First-principles data

SnGe3HfSiN8 [Pm], ε_[100] = +0.75%, uniaxial by MACE-MPA-0 (machine-learned potential) → strain energy Es 0.182 meV per atom, uniaxial stress (+ tensile, − compressive) 0.608 GPa
Ba2ZnN2 [I4/mmm], (100)-plane biaxial strain: -1% by DFT-LDA → strain energy Es 1.718 meV per atom, average of the two in-plane principal stresses (tension taken as positive) -1.297 GPa
Co3NiSiPb [P3m1], -0.5% uniaxial strain along [0001] by MACE-MPA-0 (machine-learned potential) → strain energy Es 0.015 meV per atom, uniaxial stress (+ tensile, − compressive) -0.063 GPa
B2 TiRu [Pm-3m], +1% uniaxial strain along [001] by SevenNet-l3i5 (machine-learned potential) → strain energy Es 1.017 meV per atom, uniaxial stress (+ tensile, − compressive) 2.208 GPa
Rh3Si2 [P-3m1], +1.5% biaxial strain in the (10-10) plane by MACE-MPA-0 (machine-learned potential) → strain energy Es 5.679 meV per atom, average of the two in-plane principal stresses (tension taken as positive) 4.186 GPa
InAlSe3 [C2/m], +3% uniaxial strain along [100] by DFT (PBEsol) → strain energy Es 2.420 meV per atom, uniaxial stress (+ tensile, − compressive) 1.108 GPa
Ruddlesden-Popper Sr2TiO4 [I4/mmm], +0.75% biaxial strain in the (100) plane by r2SCAN meta-GGA → strain energy Es 1.389 meV per atom, average of the two in-plane principal stresses (tension taken as positive) 2.144 GPa
Mo4S5Se3 [P3m1], (0001)-plane biaxial strain: +1% by PET-MAD-S 1.6+D3(BJ) (machine-learned potential) → strain energy Es 2.774 meV per atom, average of the two in-plane principal stresses (tension taken as positive) 2.276 GPa
YSc6N7 [C2/m], (010)-plane biaxial strain: -1% by DFT (PBEsol) → strain energy Es 3.625 meV per atom, average of the two in-plane principal stresses (tension taken as positive) -4.818 GPa
K6ZnSe4 [P6_3mc], (0001)-plane biaxial strain: -1.5% by PET-OMat-S (machine-learned potential) → strain energy Es 1.766 meV per atom, average of the two in-plane principal stresses (tension taken as positive) -0.574 GPa
Ti2SiGe3 [C222], -1% biaxial strain in the (001) plane by MACE-MPA-0 (machine-learned potential) → strain energy Es 2.723 meV per atom, average of the two in-plane principal stresses (tension taken as positive) -2.868 GPa
GeGa2Te4 [R3m], (0001) biaxial strain, ε∥ = +1.6%, ε⊥ = 0 by rev-vdW-DF2 → strain energy Es 4.681 meV per atom, average of the two in-plane principal stresses (tension taken as positive) 1.684 GPa